First-principles data

Pd at the Σ13 (510)[001] STGB in fcc Cu (solute swapped for a Cu atom 2.2 Å from the plane of the boundary, one per 0.98 nm² of boundary area) was studied in r2SCAN (remark: this method missed its lab check), where its solute segregation energy, referenced to a substitutional site in bulk Cu (negative values favour segregation) equals -0.09 eV.

Within r2SCAN, interfacial Sb in the Cu(111)/N-TiN(111) coincidence interface (N-terminated TiN) (solute replacing the most open Cu atom, one per 0.66 nm², 4:3 surface-cell coincidence, 30° rotation, strain on TiN -2.4% and -2.4%) (remark: not checked against measurements; an idealized interface, with no sites tried inside the TiN) is found to have a solute segregation energy, referenced to a substitutional site in bulk Cu (negative values favour segregation) of 0.16 eV.

La segregant at the coincidence interface between Cu(111) and β-Si3N4(0001) (areal solute density 1/0.50 nm⁻², commensurate 9:1 surface cells, θ = 0°, ε(Si3N4) = -0.3%, -0.3%) was studied in RPBE (remark: not checked against measurements; an idealized interface, with no sites tried inside the Si3N4), where its E_seg,min (from a bulk Cu substitutional site, negative if bound) equals -3.24 eV.